First-principles data

Formula  Case  Theory  Remark  Result
clean Cu(111) surface  one impact of a neutral 75 eV Ar atom, θ_i = 0° from the normal, aim point 0.1 Å off the topmost Cu, impact parameter b = 0.10 Å (top Cu) and 1.36 Å (Cu, 2.1 Å deep), T_slab = 0 K, depth = 0 at the topmost host atom, positive downward  r²SCAN molecular dynamics  the pseudopotentials make the closest collision's repulsion too high; one trajectory, not a mean  slab KE at t = 0.7 fs 0.00 eV; slab KE at t = 4.1 fs 0.00 eV; slab KE at t = 7.5 fs 0.00 eV; slab KE at t = 10.9 fs 0.00 eV; slab KE at t = 14.5 fs 0.49 eV; slab KE at t = 17 fs 12.53 eV
gallium(III) arsenide (GaAs)  phosphorus diffusing interstitially, path: the lowest for long-range travel, charge +1  DFT (PBEsol)  a rival form or path lies close; the same calculation in r2SCAN missed its lab check  migration volume (positive if pressure raises the barrier) -1.0 Å3; dE_m/dε for in-plane biaxial strain, (001) plane (ε > 0 in tension, min. over orientations) -18 meV/%; dE_m/dε for in-plane biaxial strain, (001) plane (ε > 0 in tension, max. over orientations) 36 meV/%; lowest (signed) strain coefficient of the migration energy among orientations, under uniaxial tension along [110] -43 meV/%; maximum strain derivative of the migration barrier over orientations, uniaxial stress along [110] (tensile strain positive) 35 meV/%